Relaxed structures from a DFT study of a Ge vacancy near the interface of SiO2 on Si0.5Ge0.5(001) strained to Si

They can include metastable forms and reference structures, such as a clean host or a free molecule. Learned potentials proposed many of the starting structures, and made any amorphous part.

A periodic cell (Ge43H6O69Si89, charge +3, net moment 1 μB), relaxed in r2SCAN:
207
Lattice="10.8886 0 0 0 10.8886 0 0.5626 0.159 30.5215" pbc="T T T"
O 2.932 8.182 0.116
O 8.426 2.731 0.304
Si 1.752 7.111 0.53
Si 4.488 4.139 0.569
Si 4.027 9.322 0.577
Si 1.379 1.251 0.655
Si 7.354 1.559 0.74
Si 9.226 9.085 0.8
Si 9.509 3.82 0.899
Si 7.691 7.258 0.937
Si 2.878 5.415 1.815
Ge 5.7 8.182 1.903
Ge 5.796 2.826 2.042
Ge 0.238 8.207 2.015
Si 2.885 10.897 1.958
Si 8.342 10.834 2.121
Ge 0.165 2.619 2.195
Si 8.543 5.476 2.294
Ge 4.254 1.431 3.301
Si 1.675 4.036 3.272
Ge 4.244 6.777 3.273
Si 6.934 9.529 3.436
Si 1.559 9.601 3.392
Si 7.058 4.154 3.532
Ge 9.652 1.282 3.574
Ge 10.101 6.731 3.729
Si 2.851 8.146 4.709
Si 2.894 2.781 4.824
Ge 5.56 5.451 4.842
Si 8.379 8.172 4.822
Ge 5.534 10.866 4.847
Si 8.333 2.752 4.91
Ge 0.17 10.795 4.928
Ge 1.27 6.726 5.869
Ge 1.531 1.384 6.218
Ge 6.925 1.378 6.248
Si 4.182 4.116 6.229
Ge 6.977 6.836 6.216
Si 4.126 9.486 6.191
Si 9.636 4.091 6.277
Si 9.593 9.529 6.282
Si 2.683 5.424 7.485
Si 8.268 5.406 7.639
Ge 10.994 8.115 7.569
Ge 5.545 8.209 7.625
Si 2.827 10.842 7.618
Ge 11.02 2.749 7.659
Ge 5.546 2.775 7.657
Si 8.248 10.873 7.664
Ge 4.078 6.807 8.944
Ge 4.148 1.356 9.007
Si 1.507 4.089 9.025
Ge 9.614 6.773 9.022
Si 1.477 9.491 8.98
Ge 9.588 1.363 9.054
Si 6.935 4.092 9.051
Si 6.909 9.538 9.051
Si 2.847 2.75 10.44
Ge 5.502 5.425 10.425
Si 2.803 8.196 10.44
Si 8.259 8.163 10.404
Ge 10.986 10.816 10.446
Si 8.261 2.761 10.489
Ge 10.999 5.386 10.454
Ge 5.52 10.892 10.456
Ge 1.514 1.341 11.816
Ge 1.5 6.776 11.84
Ge 6.931 6.806 11.832
Si 9.559 9.479 11.808
Si 4.125 9.565 11.831
Ge 6.872 1.405 11.876
Si 4.176 4.074 11.855
Si 9.625 4.073 11.872
Ge 10.919 8.115 13.223
Ge 5.539 8.24 13.218
Si 8.185 10.803 13.182
Ge 11.027 2.711 13.276
Si 2.873 5.413 13.269
Si 8.284 5.417 13.288
Si 2.822 10.886 13.325
Ge 5.521 2.799 13.384
Ge 9.557 1.249 14.508
Si 1.554 4.066 14.645
Ge 4.224 6.846 14.636
Si 1.423 9.443 14.554
Si 6.879 9.541 14.672
Ge 4.128 1.391 14.814
Si 6.978 4.151 14.751
Ge 9.593 6.777 14.756
Si 10.899 10.722 15.878
Si 8.341 2.662 15.991
Si 2.767 8.173 15.987
Ge 11.088 5.376 16.102
Ge 5.786 5.721 16.146
Si 8.229 8.239 16.104
Si 2.993 2.996 16.238
Ge 5.579 10.886 16.193
O 1.041 0.918 16.534
Si 10.046 3.609 17.271
Si 7.277 1.167 17.448
Si 4.205 4.6 17.387
Si 1.793 6.582 17.41
Si 3.948 9.599 17.378
Si 9.411 9.753 17.403
Si 0.775 1.99 17.731
O 2.267 2.65 17.71
Ge 6.927 7.175 17.797
O 3.03 5.63 17.905
O 8.374 10.927 17.913
H 3.028 10.558 18.052
H 9.63 4.008 18.624
O 6.769 2.007 18.737
O 4.989 3.968 18.651
O 1.077 7.212 18.714
O 9.968 8.954 18.71
Si 5.32 8.553 18.924
O 11.192 1.161 19.024
Si 6.297 3.403 19.418
O 7.526 4.472 19.403
O 9.577 6.408 19.46
Si 10.615 7.666 19.477
Si 8.006 6.009 19.684
O 5.919 9.855 19.727
O 4.748 7.512 20.048
Si 10.934 1.216 20.63
O 5.842 3.119 20.916
O 9.344 1.16 20.981
O 11.032 8.13 20.957
O 0.694 2.597 21.119
Si 5.649 10.403 21.248
O 0.725 10.763 21.24
O 4.665 0.788 21.301
O 7.738 6.31 21.256
O 3.263 2.961 21.549
Si 4.559 7.656 21.669
Si 4.718 2.336 21.78
O 7.063 10.868 21.84
O 1.589 4.961 21.896
Si 10.959 9.439 21.917
O 3.035 7.258 22.007
Si 8.611 0.256 22.128
Si 1.773 3.341 22.063
O 4.943 9.185 22.056
O 9.385 9.725 22.189
O 5.52 6.654 22.481
Si 7.014 6.092 22.704
Si 2.328 6.056 22.832
O 6.996 4.535 23.16
O 5.232 2.502 23.306
O 0.842 9.154 23.296
O 8.743 1.017 23.538
O 1.464 2.817 23.557
O 3.472 5.224 23.622
O 7.71 6.956 23.88
O 1.348 6.67 23.951
Si 6.219 3.488 24.136
H 1.916 3.213 24.309
Si 0.687 8.049 24.463
O 10.03 7.761 24.733
Si 8.126 1.222 25.007
O 7.222 2.566 25.003
O 5.342 4.357 25.187
Si 3.93 5.127 25.157
Si 8.613 7.203 25.197
O 7.255 10.791 25.417
O 4.079 6.592 25.815
O 1.365 8.583 25.814
O 2.752 4.245 25.857
O 9.367 1.444 26.025
O 8.787 5.788 25.994
O 7.985 8.327 26.192
O 5.477 8.861 26.214
H 2.82 10.601 26.332
Si 6.941 9.546 26.407
O 0.819 2.65 26.716
Si 4.584 7.684 26.896
Si 2.17 9.428 26.925
Si 2.092 3.544 27.145
Si 10.197 2.22 27.158
O 9.42 3.605 27.528
Si 9.042 5.188 27.47
O 3.296 8.418 27.557
O 3.217 2.605 27.833
O 5.376 4.177 27.912
O 7.017 10.167 27.921
O 5.458 6.866 28.01
O 1.141 9.943 28.081
O 5.504 1.476 28.222
O 1.693 4.701 28.201
O 10.273 6.033 28.151
O 7.685 5.406 28.329
O 10.354 1.158 28.398
Si 4.67 2.832 28.483
Si 6.097 5.487 28.556
Si 6.27 0.254 28.958
Si 0.641 5.564 29.053
Si 11.059 10.75 29.073
O 1.471 6.784 29.739
O 9.996 9.703 29.75
O 5.199 10.257 29.81
O 7.345 0.944 29.96
O 4.525 3.114 30.091
H 8.122 6.904 30.077
H 2.446 2.38 30.205
O 10.927 4.625 30.222
O 5.828 5.411 30.178
O 0.992 0.352 30.392

A periodic cell (Ge43H6O69Si89), relaxed in r2SCAN:
207
Lattice="10.8886 0 0 0 10.8886 0 0.5626 0.159 30.5215" pbc="T T T"
O 2.895 8.18 0.092
O 8.369 2.653 0.221
Si 1.724 7.105 0.542
Si 4.445 4.146 0.628
Si 3.955 9.329 0.623
Si 1.352 1.227 0.738
Si 7.291 1.533 0.773
Si 9.437 3.767 0.807
Si 7.543 7.339 0.833
Si 9.162 9.116 0.796
Si 2.803 5.391 1.816
Si 8.387 5.479 2.036
Ge 0.165 8.191 1.96
Ge 5.621 8.218 1.964
Ge 5.756 2.811 2.088
Si 2.814 10.842 2.053
Ge 0.128 2.667 2.158
Si 8.31 10.852 2.162
Si 1.364 4.308 3.341
Ge 4.162 6.745 3.309
Ge 4.177 1.444 3.361
Ge 10.052 6.512 3.45
Si 7.074 4.183 3.511
Si 1.474 9.499 3.463
Si 6.935 9.513 3.483
Ge 9.652 1.336 3.59
Si 2.765 2.899 4.776
Ge 5.557 5.445 4.832
Si 2.688 7.981 4.79
Si 8.452 8.063 4.781
Si 8.504 2.949 4.92
Ge 0.145 10.814 4.934
Ge 5.537 10.896 4.884
Ge 1.537 1.414 6.218
Ge 7.032 1.467 6.226
Si 4.169 4.104 6.231
Ge 1.158 6.431 6.215
Ge 7 6.825 6.218
Si 4.082 9.437 6.187
Si 9.964 4.403 6.305
Si 9.617 9.47 6.27
Ge 5.58 2.78 7.638
Si 2.8 5.381 7.649
Si 8.333 5.442 7.646
Ge 5.566 8.216 7.611
Si 2.835 10.852 7.602
Si 8.284 10.872 7.629
Ge 0.175 2.787 7.681
Ge 11.004 8.123 7.651
Ge 4.182 1.353 8.999
Ge 9.619 1.37 9.046
Si 6.989 4.098 9.042
Ge 4.163 6.815 9.019
Si 1.508 9.512 9.017
Si 6.931 9.56 9.04
Si 1.566 4.047 9.119
Ge 9.611 6.806 9.1
Ge 5.582 5.423 10.438
Si 2.846 8.213 10.444
Si 8.261 8.201 10.431
Ge 11.016 10.842 10.444
Ge 5.545 10.897 10.446
Si 2.905 2.715 10.481
Si 8.294 2.761 10.472
Ge 11.026 5.387 10.465
Ge 1.535 6.787 11.846
Si 9.587 9.507 11.82
Ge 1.552 1.333 11.855
Ge 6.906 1.409 11.875
Si 4.231 4.074 11.869
Si 9.654 4.069 11.887
Ge 6.969 6.817 11.867
Si 4.161 9.573 11.853
Si 2.909 5.417 13.25
Ge 10.951 8.128 13.204
Ge 5.567 8.248 13.207
Si 8.213 10.82 13.182
Ge 11.062 2.722 13.259
Si 8.322 5.419 13.281
Si 2.855 10.878 13.328
Ge 5.563 2.802 13.381
Ge 9.596 1.256 14.513
Si 1.591 4.073 14.643
Ge 4.256 6.853 14.632
Si 1.448 9.442 14.564
Ge 9.629 6.786 14.749
Si 6.907 9.542 14.672
Ge 4.166 1.395 14.82
Si 7.015 4.154 14.752
Si 10.927 10.725 15.866
Si 8.37 2.667 15.977
Si 2.794 8.169 15.974
Ge 11.123 5.387 16.076
Ge 5.809 5.716 16.125
Si 8.26 8.239 16.08
Si 3.02 2.995 16.214
Ge 5.61 10.888 16.18
O 1.076 0.89 16.572
Si 10.081 3.614 17.248
Si 7.31 1.166 17.426
Si 4.229 4.599 17.359
Si 1.824 6.577 17.389
Si 3.972 9.602 17.366
Si 9.434 9.753 17.374
Si 0.804 2.005 17.718
O 2.299 2.655 17.706
Ge 6.941 7.186 17.776
O 3.058 5.626 17.907
O 8.406 10.928 17.918
H 3.056 10.555 18.055
O 5.011 3.968 18.641
H 9.664 4.017 18.603
O 6.805 2.004 18.734
O 1.108 7.201 18.711
O 9.996 8.96 18.699
Si 5.337 8.554 18.896
O 11.224 1.205 19.044
Si 6.323 3.404 19.39
O 7.548 4.477 19.414
Si 10.64 7.666 19.446
O 9.599 6.411 19.465
Si 8.016 6.028 19.65
O 5.941 9.848 19.735
O 4.761 7.525 20.047
Si 10.942 1.232 20.632
O 5.861 3.116 20.896
O 11.057 8.13 20.938
O 9.351 1.173 20.995
O 0.69 2.601 21.175
O 7.752 6.33 21.237
Si 5.655 10.406 21.235
O 0.722 10.771 21.248
O 4.668 0.792 21.3
O 3.276 2.972 21.534
Si 4.575 7.666 21.656
Si 4.735 2.346 21.755
O 7.059 10.886 21.848
O 1.603 4.967 21.917
Si 10.955 9.433 21.892
O 3.051 7.268 22.015
Si 8.614 0.249 22.119
Si 1.796 3.347 22.078
O 4.949 9.195 22.062
O 9.375 9.709 22.148
O 5.533 6.665 22.479
Si 7.034 6.11 22.68
Si 2.344 6.07 22.841
O 7.021 4.55 23.14
O 5.24 2.526 23.286
O 0.813 9.156 23.289
O 8.757 0.966 23.552
O 1.528 2.824 23.581
O 3.489 5.239 23.63
O 7.728 6.972 23.863
O 1.357 6.686 23.955
Si 6.24 3.502 24.112
H 1.991 3.224 24.325
Si 0.684 8.062 24.468
O 10.035 7.754 24.765
Si 8.124 1.209 25.01
O 7.242 2.566 24.965
O 5.377 4.374 25.17
Si 3.948 5.114 25.164
Si 8.6 7.215 25.204
O 7.222 10.803 25.437
O 2.789 4.184 25.827
O 4.06 6.571 25.84
O 1.378 8.618 25.799
O 9.364 1.435 26.022
O 8.743 5.801 25.999
O 7.968 8.352 26.18
O 5.453 8.839 26.206
Si 6.903 9.551 26.427
H 2.827 10.609 26.383
O 0.811 2.66 26.69
Si 4.567 7.669 26.92
Si 2.158 9.437 26.955
Si 2.086 3.547 27.136
Si 10.195 2.226 27.153
O 9.403 3.61 27.482
Si 9.013 5.19 27.476
O 3.275 8.406 27.564
O 3.183 2.615 27.867
O 5.335 4.178 27.916
O 6.943 10.157 27.937
O 5.452 6.856 28.019
O 1.676 4.764 28.104
O 10.241 6.042 28.14
O 1.105 9.94 28.082
O 5.465 1.471 28.229
O 7.655 5.373 28.328
O 10.363 1.175 28.384
Si 4.644 2.832 28.52
Si 6.07 5.47 28.593
Si 6.197 0.237 28.997
Si 0.615 5.545 29.036
Si 11.04 10.764 29.097
O 1.43 6.747 29.747
O 9.937 9.75 29.733
O 5.105 10.255 29.821
H 7.871 7.215 29.919
O 7.276 0.893 29.997
O 4.531 3.114 30.113
O 10.902 4.495 30.096
O 5.806 5.397 30.199
H 2.559 2.262 30.283
O 0.983 0.357 30.391

A periodic cell (Ge43H6O69Si89, charge -2), relaxed in r2SCAN:
207
Lattice="10.8886 0 0 0 10.8886 0 0.5626 0.159 30.5215" pbc="T T T"
O 2.925 8.104 0.152
O 8.414 2.637 0.275
Si 4.452 4.148 0.677
Si 1.753 7.041 0.653
Si 3.992 9.256 0.691
Si 1.416 1.089 0.849
Si 7.326 1.508 0.805
Si 9.514 3.716 0.886
Si 7.639 7.279 0.876
Si 9.233 9.072 0.851
Si 2.854 5.358 1.927
Ge 5.706 8.172 1.969
Ge 5.759 2.762 2.077
Si 8.469 5.434 2.128
Ge 0.231 8.182 2.073
Ge 0.163 2.55 2.208
Si 2.847 10.69 2.179
Si 8.329 10.795 2.175
Ge 4.265 1.328 3.39
Si 1.552 4.038 3.426
Ge 4.255 6.759 3.354
Si 7.089 4.097 3.508
Si 6.947 9.502 3.534
Ge 9.68 1.207 3.627
Ge 9.893 6.721 3.604
Si 1.586 9.349 3.664
Si 2.934 2.74 4.785
Ge 5.607 5.39 4.826
Si 8.372 2.728 4.908
Si 8.391 8.146 4.858
Ge 5.563 10.846 4.906
Si 2.89 7.862 5.039
Ge 0.206 10.741 5.003
Ge 0.472 5.405 5.102
Si 3.997 4.299 6.18
Ge 6.981 6.815 6.248
Si 4.171 9.46 6.244
Ge 1.572 1.393 6.253
Ge 6.936 1.411 6.274
Si 9.718 4.069 6.264
Si 9.732 9.375 6.359
Si 2.256 6.075 6.854
Ge 5.458 2.899 7.61
Si 8.329 5.409 7.624
Ge 0.399 7.92 7.634
Si 2.846 10.834 7.637
Ge 0.19 2.776 7.707
Ge 5.576 8.199 7.683
Si 8.319 10.847 7.668
Si 1.597 4.338 8.831
Ge 3.955 6.769 8.829
Ge 4.138 1.42 8.992
Si 6.932 4.138 9.026
Ge 9.654 6.807 9.037
Si 1.482 9.521 9.048
Ge 9.625 1.382 9.06
Si 6.938 9.573 9.059
Si 2.815 2.887 10.319
Ge 5.476 5.492 10.341
Ge 5.523 0.058 10.421
Si 8.263 2.793 10.445
Ge 11.027 5.373 10.413
Si 2.873 8.235 10.418
Si 8.285 8.201 10.391
Ge 11.001 10.868 10.461
Ge 1.549 1.439 11.775
Si 4.184 4.115 11.801
Ge 1.522 6.809 11.796
Ge 6.93 6.836 11.793
Si 9.581 9.51 11.813
Si 4.146 9.615 11.831
Ge 6.893 1.433 11.858
Si 9.635 4.101 11.853
Ge 11.042 2.757 13.228
Si 2.884 5.446 13.217
Si 8.289 5.452 13.23
Ge 10.953 8.141 13.186
Ge 5.566 8.288 13.167
Si 8.2 10.834 13.164
Ge 5.521 2.835 13.328
Si 2.836 10.952 13.271
Ge 9.591 1.278 14.485
Si 1.441 9.492 14.522
Si 1.566 4.108 14.62
Ge 4.242 6.889 14.589
Si 6.989 4.18 14.701
Ge 9.605 6.809 14.713
Si 6.887 9.567 14.656
Ge 4.139 1.435 14.797
Si 10.913 10.744 15.845
Si 8.343 2.691 15.933
Si 2.784 8.21 15.941
Ge 11.098 5.418 16.055
Ge 5.787 5.737 16.088
Si 8.242 8.259 16.06
Si 2.99 3.031 16.197
Ge 5.586 10.921 16.159
O 1.056 0.889 16.596
Si 10.05 3.64 17.213
Si 4.206 4.636 17.332
Si 9.41 9.777 17.345
Si 7.292 1.196 17.393
Si 1.807 6.612 17.351
Si 3.965 9.62 17.361
Si 0.773 2.037 17.7
O 2.265 2.691 17.698
Ge 6.925 7.198 17.756
O 3.045 5.672 17.894
O 8.39 10.961 17.902
H 3.056 10.56 18.079
O 4.99 4.01 18.628
H 9.63 4.024 18.575
O 6.789 2.036 18.712
O 1.092 7.239 18.682
O 9.967 8.993 18.692
Si 5.336 8.562 18.885
O 11.196 1.265 19.053
Si 6.301 3.432 19.364
O 7.528 4.5 19.429
Si 10.623 7.693 19.413
O 9.586 6.435 19.461
Si 7.999 6.055 19.641
O 5.949 9.848 19.745
O 4.777 7.536 20.062
Si 10.919 1.261 20.633
O 5.836 3.131 20.874
O 11.051 8.147 20.913
O 9.333 1.2 21.023
O 0.669 2.615 21.212
O 7.761 6.341 21.248
Si 5.654 10.414 21.234
O 0.699 10.791 21.236
O 4.66 0.795 21.293
O 3.262 2.964 21.552
Si 4.731 2.351 21.742
Si 4.594 7.676 21.666
O 1.612 4.976 21.92
Si 10.939 9.443 21.866
O 7.045 10.911 21.869
O 3.071 7.273 22.032
Si 8.604 0.256 22.132
Si 1.788 3.356 22.096
O 4.953 9.209 22.077
O 9.357 9.712 22.127
O 5.554 6.689 22.509
Si 7.054 6.116 22.692
Si 2.35 6.078 22.846
O 7.022 4.552 23.146
O 5.248 2.524 23.271
O 0.796 9.166 23.264
O 8.766 0.935 23.584
O 1.521 2.851 23.606
O 3.482 5.243 23.648
O 1.34 6.696 23.938
O 7.767 6.948 23.89
Si 6.241 3.496 24.109
H 1.984 3.252 24.349
Si 0.693 8.084 24.456
O 10.05 7.794 24.804
Si 8.126 1.198 25.038
O 7.243 2.555 24.958
O 5.372 4.357 25.168
Si 3.945 5.102 25.181
Si 8.625 7.216 25.24
O 7.219 10.798 25.471
O 1.445 8.645 25.748
O 2.785 4.174 25.841
O 4.065 6.557 25.856
O 8.806 5.812 26.042
O 9.361 1.437 26.051
O 7.965 8.347 26.202
O 5.452 8.821 26.221
H 2.875 10.611 26.43
Si 6.896 9.543 26.463
O 0.811 2.655 26.719
Si 4.571 7.651 26.944
Si 2.177 9.433 26.959
Si 10.2 2.212 27.196
Si 2.088 3.544 27.166
O 9.409 3.599 27.513
Si 9.037 5.185 27.527
O 3.272 8.385 27.576
O 3.187 2.608 27.881
O 5.35 4.16 27.926
O 5.456 6.837 28.034
O 1.074 9.911 28.035
O 6.918 10.143 27.968
O 1.685 4.773 28.117
O 10.255 6.017 28.224
O 5.451 1.454 28.288
O 7.655 5.368 28.33
O 10.374 1.147 28.408
Si 4.642 2.829 28.556
Si 6.074 5.452 28.625
Si 6.192 0.22 29.06
Si 0.641 5.513 29.113
Si 11.073 10.734 29.118
O 1.45 6.702 29.839
O 9.993 9.721 29.778
O 5.107 10.234 29.882
O 7.312 0.882 30.003
H 7.972 7.153 29.961
O 4.5 3.16 30.123
O 10.957 4.417 30.134
O 5.818 5.389 30.221
O 1.1 0.317 30.341
H 2.759 2.111 30.489

A periodic cell (Ge43H6O69Si89, charge +2), relaxed in r2SCAN:
207
Lattice="10.8886 0 0 0 10.8886 0 0.5626 0.159 30.5215" pbc="T T T"
O 2.959 8.198 0.072
O 8.383 2.785 0.319
Si 1.815 7.093 0.5
Si 1.412 1.195 0.639
Si 4.532 4.131 0.556
Si 4.06 9.313 0.577
Si 7.369 1.558 0.757
Si 9.487 3.835 0.948
Si 9.278 9.02 0.899
Si 7.756 7.205 1.095
Si 2.907 5.369 1.74
Ge 5.704 8.151 1.909
Si 2.899 10.862 1.972
Ge 0.2 2.589 2.104
Ge 5.803 2.815 2.054
Ge 0.306 8.059 2.095
Si 8.369 10.829 2.118
Si 8.633 5.474 2.495
Si 1.492 4.212 3.216
Ge 4.196 1.478 3.316
Ge 4.215 6.748 3.263
Si 1.575 9.558 3.418
Si 6.883 9.578 3.416
Ge 9.688 1.293 3.546
Si 7.048 4.14 3.582
Ge 10.739 6.119 3.748
Si 2.789 2.878 4.742
Si 2.864 8.133 4.723
Ge 5.484 0.031 4.835
Ge 5.515 5.433 4.839
Si 8.237 8.254 4.845
Si 8.332 2.719 4.884
Ge 0.17 10.793 4.899
Ge 1.265 6.79 5.963
Ge 1.536 1.408 6.17
Si 4.114 4.115 6.215
Ge 6.927 6.841 6.197
Si 4.128 9.504 6.187
Si 9.584 9.525 6.249
Ge 6.897 1.376 6.266
Si 9.493 3.975 6.426
Si 2.669 5.445 7.498
Ge 5.513 2.802 7.64
Ge 5.52 8.242 7.638
Ge 10.97 8.172 7.596
Si 2.815 10.876 7.593
Si 8.232 10.878 7.647
Ge 0.181 2.755 7.658
Si 8.228 5.468 7.66
Ge 4.139 1.363 9.006
Ge 9.559 1.381 9.048
Ge 4.059 6.823 8.958
Ge 9.615 6.8 9.042
Si 1.467 9.541 8.989
Si 1.51 4.114 9.054
Si 6.898 4.102 9.064
Si 6.909 9.547 9.056
Si 2.848 2.763 10.438
Ge 5.483 5.451 10.421
Si 2.789 8.234 10.423
Si 8.254 8.181 10.409
Ge 5.51 10.909 10.447
Ge 10.986 10.861 10.44
Si 8.245 2.786 10.474
Ge 10.984 5.397 10.458
Ge 1.51 1.372 11.832
Ge 1.495 6.802 11.832
Ge 6.92 6.824 11.837
Si 9.548 9.51 11.805
Si 4.117 9.577 11.836
Ge 6.865 1.417 11.873
Si 4.169 4.084 11.862
Si 9.61 4.086 11.882
Si 2.864 5.434 13.248
Ge 10.917 8.14 13.2
Ge 5.53 8.257 13.194
Si 8.175 10.822 13.172
Ge 11.016 2.735 13.258
Si 8.267 5.43 13.268
Si 2.814 10.902 13.305
Ge 5.513 2.813 13.371
Ge 9.552 1.259 14.503
Si 1.546 4.087 14.634
Ge 4.223 6.861 14.626
Si 1.418 9.458 14.55
Si 6.969 4.162 14.745
Ge 9.579 6.796 14.735
Si 6.865 9.549 14.665
Ge 4.123 1.4 14.811
Si 10.889 10.731 15.859
Si 8.328 2.673 15.967
Si 2.766 8.186 15.965
Ge 11.076 5.397 16.063
Ge 5.774 5.724 16.124
Si 8.215 8.243 16.074
Si 2.978 3.006 16.206
Ge 5.565 10.889 16.173
O 1.034 0.912 16.543
Si 10.039 3.621 17.236
Si 7.264 1.172 17.421
Si 4.188 4.606 17.359
Si 1.781 6.592 17.375
Si 3.94 9.604 17.378
Si 9.394 9.756 17.374
Si 0.763 2.009 17.712
O 2.257 2.665 17.689
Ge 6.915 7.177 17.781
O 3.013 5.636 17.881
O 8.365 10.936 17.893
H 3.018 10.566 18.044
O 4.968 3.974 18.632
H 9.617 4.037 18.583
O 6.748 2.004 18.718
O 1.061 7.215 18.686
O 9.946 8.957 18.689
Si 5.315 8.547 18.909
O 11.179 1.198 19.022
Si 6.275 3.401 19.393
O 7.508 4.465 19.388
Si 10.598 7.666 19.446
O 9.562 6.407 19.453
Si 7.989 6.004 19.665
O 5.938 9.833 19.729
O 4.75 7.505 20.047
Si 10.919 1.221 20.622
O 5.816 3.118 20.895
O 11.023 8.127 20.929
O 9.331 1.161 20.986
O 0.679 2.587 21.15
Si 5.652 10.389 21.239
O 0.709 10.758 21.218
O 4.661 0.77 21.274
O 7.731 6.274 21.25
O 3.252 2.928 21.578
Si 4.566 7.645 21.664
Si 4.717 2.312 21.766
O 1.6 4.948 21.889
Si 10.947 9.431 21.89
O 7.053 10.871 21.853
O 3.044 7.243 22.014
Si 8.606 0.25 22.129
Si 1.766 3.329 22.081
O 4.946 9.175 22.057
O 9.374 9.714 22.171
O 5.521 6.644 22.487
Si 7.012 6.069 22.701
Si 2.327 6.044 22.83
O 6.972 4.519 23.183
O 5.252 2.453 23.287
O 0.83 9.146 23.269
O 8.755 0.993 23.549
O 1.445 2.833 23.584
O 3.449 5.206 23.648
O 1.323 6.658 23.927
O 7.729 6.931 23.869
Si 6.205 3.448 24.142
H 1.871 3.259 24.334
Si 0.687 8.047 24.442
O 10.033 7.773 24.747
Si 8.141 1.201 25.02
O 7.224 2.537 25.008
O 5.289 4.273 25.194
Si 3.912 5.106 25.181
Si 8.625 7.175 25.192
O 7.282 10.764 25.436
O 4.133 6.575 25.809
O 1.409 8.575 25.77
O 2.702 4.3 25.923
O 9.384 1.429 26.036
O 8.818 5.749 25.966
O 7.979 8.281 26.197
O 5.485 8.862 26.243
Si 6.962 9.521 26.429
H 2.828 10.584 26.396
O 0.849 2.594 26.776
Si 4.607 7.664 26.909
Si 2.172 9.388 26.933
Si 10.215 2.173 27.195
Si 2.108 3.515 27.203
O 9.447 3.575 27.544
Si 9.094 5.166 27.45
O 3.296 8.37 27.555
O 3.297 2.596 27.798
O 5.465 4.164 27.898
O 7.062 10.138 27.942
O 5.49 6.849 28.016
O 10.358 6.009 28.066
O 1.094 9.854 28.061
O 5.568 1.458 28.188
O 1.693 4.582 28.345
O 7.753 5.436 28.318
O 10.343 1.083 28.419
Si 4.747 2.821 28.461
Si 6.164 5.48 28.558
Si 6.313 0.246 28.963
Si 0.649 5.565 29.08
Si 11.06 10.67 29.097
O 1.509 6.795 29.706
O 10.038 9.618 29.832
O 5.229 10.271 29.818
O 7.379 0.951 29.959
O 4.6 3.095 30.065
H 2.551 2.278 30.183
O 5.905 5.39 30.171
O 10.806 4.775 30.28
H 8.251 6.752 30.268
O 1.055 0.278 30.362
